Simulation summary

Formula & Space group & System & Theory & Remark & Result \\
\hline
TiPtSO$_{3}$ & Cm & - & PBEsol & doubtful: the cell and its end members may not have kept one structure & enthalpy of mixing ΔH$_{mix}$ from the I41md end members TiPtO$_{4}$ and TiPtS$_{4}$ 116.7 meV atom⁻¹ \\
Ti$_{3}$Ga$_{2}$N & P4$_{1}$32 & v$_{Ti}$[0], 24-atom cell, chemical potentials of the pure elements & vdW-DF & doubtful: it includes the strain energy of another functional's geometry & ΔE$_{f}$ 2.24 eV \\